Calculated properties

* MnAu3 (No. 194): rev-vdW-DF2 (remark: not the ground state) near-Fermi-level density of states (DOS, window half-width ≈ 0.2 eV) 0.503 states/eV per atom, spin polarization near EF -36.22 %, largest local spin magnetic moment μ_spin 3.959 μB
* TaRhAl2 (No. 123), (1 1 0) surface plane, 16.5 Å film: r²SCAN near-Fermi-level density of states (DOS, window half-width ≈ 0.2 eV) 0.427 states/eV per atom
* Pd3NiSb8 (No. 148), (0001) surface plane, 11.1 Å film: PBEsol near-Fermi-level density of states (DOS, window half-width ≈ 0.2 eV) 0.437 states/eV per atom
* scandium monoselenide (No. 187): r2SCAN+rVV10 near-Fermi-level density of states (DOS, window half-width ≈ 0.2 eV) 1.357 states/eV per atom, average Fermi velocity 2.337 10⁵ m/s
* vanadium(III) oxyfluoride (No. 92), (0 0 1) surface plane, 7.6 Å film: WC near-Fermi-level density of states (DOS, window half-width ≈ 0.2 eV) 0.520 states/eV per atom, spin polarization near EF 100 %, largest local spin magnetic moment μ_spin 1.913 μB
* Zr4SnC2Sb (No. 187), (11-20) surface plane, 8.4 Å film: PBEsol near-Fermi-level density of states (DOS, window half-width ≈ 0.2 eV) 0.491 states/eV per atom
* Mg8Ga (No. 139), (0 0 1) surface plane, 8.8 Å film: PBEsol (remark: doubtful) near-Fermi-level density of states (DOS, window half-width ≈ 0.2 eV) 0.496 states/eV per atom
* CaMgAuAl (No. 12), (1 1 0) surface plane, 8.1 Å film: HSE12s near-Fermi-level density of states (DOS, window half-width ≈ 0.2 eV) 0.503 states/eV per atom
* Ca2Y2Au3 (No. 166): r²SCAN near-Fermi-level density of states (DOS, window half-width ≈ 0.2 eV) 0.688 states/eV per atom
* MgZnIn, slab cut parallel to the (11-20) plane, about 9 Å thick, with Tl for the outermost In: WC near-Fermi-level density of states (DOS, window half-width ≈ 0.2 eV) 0.376 states/eV per atom
* BaAgBi (P-6m2), (11-20) surface, 12.2 Å film: N12-SX near-Fermi-level density of states (DOS, window half-width ≈ 0.2 eV) 0.070 states/eV per atom
* Mg4Pd5Cu (P4/mmm), (110) surface, 8.9 Å film: HSE12 (remark: doubtful) near-Fermi-level density of states (DOS, window half-width ≈ 0.2 eV) 0.319 states/eV per atom
* ordered Hf0.6Ti0.4N (No. 139): r²SCAN near-Fermi-level density of states (DOS, window half-width ≈ 0.2 eV) 0.391 states/eV per atom
* La2GaAl5 (Amm2): HSEsol+SOC (remark: doubtful) near-Fermi-level density of states (DOS, window half-width ≈ 0.2 eV) 0.244 states/eV per atom
* ordered W0.5Mo0.5 (No. 227), (1 1 1) surface plane, 7.3 Å film: TM near-Fermi-level density of states (DOS, window half-width ≈ 0.2 eV) 0.801 states/eV per atom
* Ta2NbAsP2 (No. 38), (0 1 0) surface plane, 5.0 Å film: HSE06 near-Fermi-level density of states (DOS, window half-width ≈ 0.2 eV) 0.374 states/eV per atom
* Ca2LaAg2Ge2, slab cut parallel to the (11-20) plane, about 11 Å thick (on the ordered crystal's own axes), with Cu for the outermost Ag: vdW-DF-cx near-Fermi-level density of states (DOS, window half-width ≈ 0.2 eV) 0.469 states/eV per atom
* WMo2Ru3 (No. 187), (11-20) surface plane, 5.5 Å film: GAM near-Fermi-level density of states (DOS, window half-width ≈ 0.2 eV) 1.127 states/eV per atom
* ordered TiS0.5Te1.5 (No. 6), two-dimensional (2D) nanosheet, 1 layer: LDA near-Fermi-level density of states (DOS, window half-width ≈ 0.2 eV) 0.396 states/eV per atom
* CoPt8 (No. 139), (1 0 0) surface plane, 12.4 Å film: PBEsol near-Fermi-level density of states (DOS, window half-width ≈ 0.2 eV) 1.500 states/eV per atom, spin polarization near EF -25.92 %, largest local spin magnetic moment μ_spin 2.143 μB
* Pt3Sn (No. 194), (0001) surface plane, 6.9 Å film: r²SCAN near-Fermi-level density of states (DOS, window half-width ≈ 0.2 eV) 0.904 states/eV per atom
* In2Sb2Se3Te3 (No. 1): PBEsol+D3(BJ) near-Fermi-level density of states (DOS, window half-width ≈ 0.2 eV) 0.277 states/eV per atom
* PdAuBi4 (No. 14), (0 1 0) surface plane, 13.6 Å film: HSE06 near-Fermi-level density of states (DOS, window half-width ≈ 0.2 eV) 0.355 states/eV per atom
* W6Ag (No. 148), (10-10) surface plane, 10.3 Å film: HSE06 near-Fermi-level density of states (DOS, window half-width ≈ 0.2 eV) 0.522 states/eV per atom